When Na6AsPS4Se4 [P1] is calculated with revTPSS (remark: doubtful: it includes the strain energy of another functional's geometry), the energy relative to the composition-weighted average of Na3PS2Se2 and Na3AsS2Se2 in their P21 forms is 1.033 meV/atom.